First-principles data

crystal  symmetry  system  observed  method  remark  static εr
Sr₂OsH₆  Fm3̄m  -  -  PBEsol  -  10.3
SrB₂PtO₆  R3̄  -  -  r2SCAN  -  8.3
chalcopyrite AgGaS2  I-42d  +1.5% uniaxial strain along [001], other dimensions held  unstrained AgGaS2 (chalcopyrite, I-42d): static permittivity 8.37  N12  -  9.5
Al2Se5  I4/m  +1% biaxial strain in the (001) plane  -  r2SCAN  -  24.1
Ag₂CuVTe₄  P4̄2m  -  -  PBEsol  doubtful  11.5
SrPtH₂  R3̄m  -  -  PBEsol  doubtful  15.4
K₂TiCl₆  P3̄m1  -  -  r2SCAN  -  10.9
CdZrF₆  Fm3̄m  -  -  r2SCAN  -  5.8
BaSr₂Y₄O₉  R3  -  -  r2SCAN  -  16.7
InAl₃PAs₃  Pmm2  -3% uniaxial strain along [010]  -  r2SCAN  -  10.9
CuZnVO₄  Cmcm  -  -  r2SCAN+D3(BJ)  -  16.2
Sr2LiO2Br  R-3m  -  -  r2SCAN  -  7.0
alpha-TeO2  P41212  +2.4% uniaxial strain along [100]  unstrained TeO2 (P41212): static permittivity 23.4 (single crystal, 298 K)  PBEsol  -  26.5
zinc-blende MgTe  -  +2.25% shear strain between [001] and [110]  unstrained MgTe (β, wurtzite, P63mc): static permittivity 6.1  PBEsol  -  8.0
Zn₃Al₂S₅Se  R3  -1.5% biaxial strain in the (0001) plane  -  PBEsol  -  8.7
isokite (CaMgPO₄F)  -  +2.25% shear strain between [100] and [010]  -  PBEsol  -  11.4
SrO3  Aea2  -  -  r2SCAN  -  9.0
Ge₂TeS₂  Cc  -  -  r2SCAN  -  8.1
ZrGe2O6  P-31m  +6.75% shear strain between [11-20] and [0001]  -  r2SCAN  -  25.1
KSnAs  R3m  -  -  PBEsol  doubtful  13.4
ScAgS₂  P4̄2₁m  -  -  PBEsol  doubtful  27.9
AlPTeSe3  P1  -  -  r2SCAN  -  8.8
CaHSCl  P6₃mc  -  -  PBEsol  -  5.4
Al2TeSe4  I4/m  -1% uniaxial strain along [110]  -  r2SCAN  -  16.6